First-principles data

formula & symmetry & system & theory & remark & cell spin magnetic moment [μ_B] & maximum local spin moment [μ_B] \\
\hline
BeF2 & P6222, #180 & Cu_Be center, 1 in 9 & rSCAN & - & 1 & 0.783 \\
PbBaO3 & Imma, #74 & neutral V_O center (5-fold site), 30-atom cell & PBE+D3(BJ) & doubtful & 0.294 & 0.060 \\
clinopyroxene MgGeO3 & C2/c, #15 & Li_Mg center (site 1 of 2), 25% Li & DFT-PBE & - & 1 & 0.343 \\
Ta2O5 & Cmmm, #65 & N_O center (site 1 of 3), 1 in 20 & DFT-r2SCAN & - & 1 & 0.626 \\
2H-AlN & - & neutral V_N center, under +2.4% of biaxial strain in the (0001) plane, 48-atom cell & DFT-PBEsol & - & 1 & 0.025 \\
Zn4Cd3MgO8 & P3m1, #156 & Ni_Zn center (site 2 of 2), 25% Ni & DFT-PBEsol & - & 2.075 & 1.538 \\
Cd3SSe2 & P3m1, #156 & Sb_Cd center (site 6 of 6), 1 in 18 & DFT-PBE & doubtful: the moment doesn't fit the electron count, so bands are partly filled on this k-mesh & 0.778 & 0.167 \\
ZnCd2STe2 & P3m1, #156 & substitutional vanadium on the Zn site, 1 in 4 & DFT-PBEsol & doubtful: the moment doesn't fit the electron count, so bands are partly filled on this k-mesh & 2.889 & 2.272 \\
SnRbCsI6 & F-43m, #216 & neutral V_Rb center, 36-atom cell & DFT-PBEsol & - & 1.027 & 0.024 \\
NbTaK2O6 & P4/mmm, #123 & neutral V_K center, 30-atom cell & DFT-r2SCAN & - & 1 & 0.074 \\
CdCaF4 & R-3m, #166 & Au_Ca center, 1 in 4 & DFT-PBE & - & 1 & 0.627 \\
Li2PdO2 & Immm & F substituting for O, 1 in 18 & DFT-PBEsol & - & 1 & 0.294 \\
HfZrO4 & P-4m2, #115 & Ta_Hf center, 1 in 4 & DFT-PBEsol & doubtful: the moment doesn't fit the electron count, so bands are partly filled on this k-mesh & 0.716 & 0.496 \\
Ga2ScInO6 & R3 & neutral Sc vacancy, 40-atom cell & DFT-PBEsol & - & 3 & 0.389 \\
low-temperature Al11Mn4 & - & Co_Mn center (site 1 of 2), 1 in 8 & DFT-PBE & - & 0.001 & 0.007 \\
AlNaCs2Cl6 & Fm-3m, #225 & neutral H_i center, 30-atom cell & DFT-PBEsol & - & 1 & 0.206 \\